Computed values

## C10H16BrCuN4S2 (C2/c)
r2SCAN+rVV10 results
S quadrupolar coupling constant C_Q (absolute value): 37.0 MHz
highest nuclear quadrupole resonance frequency of sulfur: 19.3 MHz
principal component of the electric field gradient at the bromine site: 16.6 ×10²¹ V/m²
Br quadrupolar asymmetry parameter η_Q: 0.23
Br quadrupolar coupling constant C_Q (absolute value): 124 MHz
highest nuclear quadrupole resonance frequency of bromine: 62.6 MHz

## Y4GeAs2 (I-42d)
DFT-r2SCAN results
resistivity × MFP, worst axis: 38.4 ×10⁻¹⁶ Ω m²
current spin polarization: 84 %

## Ga2Au5YCa (P4/mmm)
DFT-r2SCAN results
formation enthalpy: -0.58 eV/atom

## TiZrCS (P-6m2)
DFT-r2SCAN results
remark: metallic, and in good metals electrons carry most of the heat
B/G ratio: 1.41
longitudinal elastic wave velocity (v_l): 7.97 km s⁻¹
transverse acoustic velocity: 4.81 km s⁻¹
Debye velocity: 5.32 km s⁻¹
Θ_D: 657 K
lower limit of lattice thermal conductivity: 1.7 W/(m K)

## Ba2InSnS5 (Cmc21)
r2SCAN+rVV10 results
Fermi-level DOS including spin-orbit effects: 0.11 per eV per atom

## IrRu3La2 (R-3m)
DFT-r2SCAN results
Fermi-level DOS including spin-orbit effects: 0.96 per eV per atom
SOC-corrected cohesive energy: 5.70 eV/atom

## Ta2CrO5N (C2/m)
r2SCAN+U results
m_e* (DOS): 1.7 mₑ
N_c at 300 K: 5.5e+19 cm^-3
energy offset of the next same-spin conduction band: 0.15 eV
hole effective mass m_p*: 8.0 mₑ
density of states effective mass of holes: 6.0 mₑ
effective valence band density of states (300 K): 3.7e+20 cm^-3

## IrSrBaSi (R3m)
r2SCAN+rVV10 results
Sr quadrupolar coupling constant C_Q (absolute value): 26.0 MHz
highest nuclear quadrupole resonance frequency of strontium: 4.34 MHz
principal component of the electric field gradient at the silicon site: 4.02 ×10²¹ V/m²
Si quadrupolar asymmetry parameter η_Q: 0.00

## C10H20O4 (P-1)
r2SCAN+rVV10 results
conduction-band effective mass: 1.80 mₑ

## InRh2SrGe (P4/nmm)
DFT-r2SCAN results
resistivity × MFP, worst axis: 20.7 ×10⁻¹⁶ Ω m²

## Ca4Pd2Zn3 (C2/m)
DFT-r2SCAN results
cell volume per atom: 23.8 Å^3/atom

## SrLa2O4 (Pnma)
DFT-HSE06 results
calculated VBM–CBM gap: 4.71 eV

## C9H7I2Mo (P-1)
r2SCAN+rVV10 shifted to the HSE06 gap results
n_∞: 2.11
electronic part of the relative permittivity (ε_el): 4.46
refractive index at 589 nm: 2.24
long-wavelength Δn: 0.162
birefringence (λ = 589 nm): 0.240
lowest photon energy with direct absorption coefficient α_dir ≥ 1 μm⁻¹: 2.41 eV

## C2H4CdCl2N4 (P21/c)
r2SCAN+rVV10 results
hole mass 14° off the ab-plane normal: 6.5 mₑ
hole effective mass at 14 degrees from the crystallographic a direction: 10 mₑ
hole eff. mass (b direction): 12 mₑ

## AlNi2Y (Pmmn)
DFT-r2SCAN results
absorption cross section per unit volume of a small sphere in water from 400 to 700 nm: 22 μm²/μm³
absorption cross section per unit volume of a small sphere in water from 700 to 1350 nm: 5.0 μm²/μm³

## NpMoO6H2 (P-1), neptunium-237 Mössbauer spectra
DFT-r2SCAN results
neptunium isomer shift referenced to NpAl2: -31 mm/s

## Y2LaSb3 (P-3m1), antimony-121 Mössbauer spectra
r2SCAN+rVV10 results
mean isomer shift δ with respect to InSb: 1.31 mm/s

## SnNi4U (F-43m)
DFT-r2SCAN results
formation enthalpy: -0.22 eV/atom

## Ba3La3Cu6O14 (Fmm2)
DFT-r2SCAN results
Ba 5d partial density of states at the Fermi level per eV per Ba atom: 0.008
La 5d partial density of states at the Fermi level per eV per La atom: 0.006
La 4f partial density of states at the Fermi level per eV per La atom: 0.003
Cu 3d partial density of states at the Fermi level per eV per Cu atom: 0.11
O 2p partial density of states at the Fermi level per eV per O atom: 0.049

## CuCa2NSe (P4/mmm)
DFT-r2SCAN results
elastic shear modulus: 48.1 GPa
elastic modulus: 121 GPa
Poisson's ratio: 0.25
mass per unit volume: 4.30 g/cm^3
bulk modulus under hydrostatic loading: 79.3 GPa
universal anisotropy factor A_U: 0.71

## SnAlPt (F-43m)
DFT-r2SCAN results
Re ε_r at 633 nm wavelength: -2.9
imaginary part of the dielectric constant at a wavelength of 633 nm: 4.6

## indium manganite (P21/m)
r2SCAN+U results
In quadrupolar coupling constant C_Q (absolute value): 204 MHz
highest nuclear quadrupole resonance frequency of indium: 33.3 MHz

## FrLiCm2O4 (Cmcm)
DFT-r2SCAN results
total magnetization: 0.00 μB per formula unit

## BiK2SbS4 (P2/m)
r2SCAN+rVV10 shifted to the HSE06 gap results
calculated absorption onset relative to the band gap: 0.71 eV
lowest photon energy with direct absorption coefficient α_dir ≥ 10 μm⁻¹: 2.95 eV
589 nm absorption coefficient due to k-conserving transitions: 0.19 per μm
ideal PCE at 0.5 μm absorber thickness (direct transitions only): 11.7 %